DFT results

tetragonal LuCoGa5 (P4/mmm, No. 123), substitutional Sn impurity at the Ga site (3-fold site), 1 in 20
functional: DFT (PBE)
N(E) within ~0.4 eV of E_F: 0.360 states/eV per atom